Calculated properties

| compound | case | method | remark | result |
|---|---|---|---|---|
| thermal ALD of CuAl on Al/Cu-terminated η2-CuAl(001) (axes b < c < a) from Cu(hfac)(vtms), then Al(CH3)3, then H2 | doses: 10 Pa for 2 s then 100 Pa for 10 s then 100 Pa for 10 s, with 5 s purges, hfac: hexafluoroacetylacetonate, vtms: vinyltrimethylsilane, SiC5H12 | a mean-field microkinetic model on RPBE//rev-vdW-DF2 (worse than guessing on published processes) | this model missed its lab check; the precursor already loosens a ligand as it lands; the model has no sink for the precursor's carbon, so any that stays limits growth; saturation is unsure, as dense layers rebuild the surface; no growth of CuAl, with solid Al2O3 favoured; that may be false, as this functional puts deposition too far uphill | net number of Al atoms deposited per unit area per cycle at 100 °C 0.00 atoms/nm²; net number of Cu atoms deposited per unit area per cycle at 100 °C 0.00 atoms/nm²; net number of Al atoms deposited per unit area per cycle at 200 °C 0.00 atoms/nm²; net number of Cu atoms deposited per unit area per cycle at 200 °C 0.00 atoms/nm² |
| thermal ALD of Ni2Al3 on Al-terminated Ni2Al3(10-11) from Ni(dmap)2, then Al(CH3)2Cl, then H2 | doses: 10 Pa for 2 s then 100 Pa for 10 s then 100 Pa for 10 s, with 5 s purges, dmap: 1-dimethylamino-2-propoxide | a mean-field microkinetic model on r2SCAN+rVV10//rev-vdW-DF2 (worse than guessing on published processes) | this model missed its lab check; growth from the precursor alone may be false; the precursor already loosens a ligand as it lands; the model has no sink for the precursor's carbon, so any that stays limits growth; saturation is unsure, as dense layers rebuild the surface; the cycles deposit an excess of the co-reactant's metal, off the film's composition, with solid Al2O3 favoured; the co-reactant alone keeps depositing its own metal | net number of Al atoms deposited per unit area per cycle at 400 °C 330 atoms/nm²; net number of Ni atoms deposited per unit area per cycle at 400 °C 1.9 atoms/nm² |